PBEsol gives a film, in (11-20) orientation, of AgZnGa (approximately 9 Å thick) a vacuum work function of 4.4 eV.